Compound & Symmetry & Case & Theory & Remark & Result \\
\hline
RbNaPtAs₂ & C2/c, No. 15 & Asᵢ⁰, 30-atom cell, from the pure elements & PBEsol & - & formation energy 0.8 eV \\
Ge₂Bi₂Te₅ & R3m, No. 160 & - & rev-vdW-DF2 & - & calculated widest gap near the Fermi level 0.204 eV; calculated gap between filled and empty levels 0.204 eV \\
MgPd2Cu & Fm-3m & (110) surface, 6.4 Å film & HSE06 & doubtful: it includes the strain energy of another functional's geometry & surface energy 1.3 J/m2 \\
TiCoSi₄ & R3̄m, No. 166 & (112̄0) surface, 5.4 Å film & HSE06 & - & density of states within about 0.2 eV of the Fermi level 0.311 states/eV per atom \\
Hf4ZrTiN2 & C2/m & - & mBEEF & - & density of states within about 0.4 eV of the Fermi level 0.589 states/eV per atom \\
EuLaI₄ & C2/c, No. 15 & Te_I (site 2 of 2), 1 in 16 & PBEsol & - & lattice constant a 10.03 Å; lattice constant b 14.48 Å; lattice constant c 7.402 Å; mean distance from the doped site to its 4 nearest neighbours 3.169 Å; change in volume per atom -0.170 % \\
HfRuGa & P-62m & (10-10) surface, 12.1 Å film & AM05 & - & work function 4.0 eV \\
Cs4HClBr2 & P2/m & neutral Br-on-Cl antisite, 32-atom cell, from the pure elements & PET-OMat-S (machine-learned potential) & - & formation energy 0.5 eV \\
HgPb2Br4 & C2/m & (001) surface, 14.4 Å film & PBEsol & - & ionization energy 6.3 eV \\
filled skutterudite BaFe₄Sb₁₂ & - & Sb_Fe⁰, 34-atom cell & AM05 & - & density of states within about 0.4 eV of the Fermi level 0.432 states/eV per atom; net spin moment of the cell 0.004 μB; largest spin moment on one atom 0.002 μB \\
Li₂TlI₃ & P4̄m2, No. 115 & - & HSE06 & - & lattice constant a 4.385 Å; lattice constant c 10.88 Å; density 4.753 g/cm³; mean distance to the nearest neighbour 2.923 Å; mean distance from I to its 2 nearest neighbours 2.773 Å \\
Ba₂CuAuO₄ & P4/mmm, No. 123 & - & PBEsol & - & density of states within about 0.4 eV of the Fermi level 0.670 states/eV per atom; spin polarisation near the Fermi level -14.01 %; largest spin moment on one atom 0.146 μB \\
RbTlS & R3m, No. 160 & - & HSE06 & - & calculated widest gap near the Fermi level 2.117 eV; calculated gap between filled and empty levels 2.117 eV \\
CdGePAs & Cc, No. 9 & (010) surface, 4.1 Å film & PBEsol+D3(BJ) & - & ionization energy 5.4 eV \\
Li2Cd2PSb & R3m & neutral Li vacancy (4-fold site), 24-atom cell, from the pure elements & HSE06 & doubtful: it includes the strain energy of another functional's geometry & formation energy 1.7 eV \\
MgFe₆Ge₄ & - & (0001) surface slab, about 13 Å thick (on the ordered crystal's own axes), with Sn for the outermost Ge & HSE06 & - & density of states within about 0.2 eV of the Fermi level 0.307 states/eV per atom; spin polarisation near the Fermi level 3.44 %; largest spin moment on one atom 2.956 μB \\
RhPt₄Al₅ & P4/m, No. 83 & - & PBEsol & without LO-TO splitting & highest zone-center phonon frequency 356 cm-1 \\
NbMoAs₂ & Pc, No. 7 & - & optPBE-vdW & - & formation energy -0.4 eV/atom \\
CaMnNiP₂ & I4̄m2, No. 119 & (100) surface, 7.5 Å film & rMS-RPBEl & doubtful & work function 3.7 eV \\
GaAl2Sb3 & Cc & (010) surface, 13.0 Å film & PBEsol & - & electron affinity 4.2 eV \\
Ta3Nb2CrC6 & P3m1 & neutral Ta-on-Nb antisite (site 2 of 2), 48-atom cell & PBEsol+DMFT & - & largest lasting moment of a d shell in the paramagnet 1.586 μB; largest instantaneous moment of a d shell 2.372 μB \\
Au₃CuIn₂ & P4mm, No. 99 & Ga_In (next to 6 Au and 4 Cu), 1 in 8 & HSE06 & - & substitution energy 0.1 eV \\
SnGeTe₃ & P3̄1m, No. 162 & Sn_Ge⁰, 30-atom cell & LDA & - & density of states within about 0.4 eV of the Fermi level 0.333 states/eV per atom \\
Ti6Mo2SiC3 & C2 & neutral Si-on-C antisite (next to 1 Mo and 5 Ti), 24-atom cell, from the pure elements & OFR2 & doubtful: it includes the strain energy of another functional's geometry & formation energy 2.0 eV \\